According to DFT (r2SCAN), an O atom (bonded to 3 In and 1 Ga; 2.68 Å from the defect) at interstitial H (charge -1; as H on metal; nearest metals Ga at 1.5 Å, In at 2.2 Å, Ga at 2.7 Å, Ga at 3.1 Å and Ga at 3.2 Å) in a-InGaO (In:Ga = 1:5) (remark: such values missed their lab check; a learned potential made the glass; usually not the lowest form at this charge) has a ¹⁷O QCC (C_Q) of 2.98 MHz and an electric field gradient asymmetry parameter of 0.44.
At the DFT (r2SCAN) level, an O atom (bonded to 1 Ga and 2 Zn; 3.01 Å from the defect) at an O vacancy with one H 4.1 Å away (charge -1; as H on metal; the missing O was bonded to 2 Ga and 1 Zn; the metals nearest to the vacant site are Zn at 1.3 Å, Ga at 1.4 Å, Ga at 2.5 Å, Ga at 3.3 Å and Ga at 3.7 Å) in a-GaZnO (Ga:Zn = 2:1) (remark: such values missed their lab check; a learned potential made the glass; metals trap two of the electrons; includes a lasting rearrangement of the glass) shows a ¹⁷O QCC (C_Q) of 4.38 MHz and an electric field gradient asymmetry parameter of 0.83.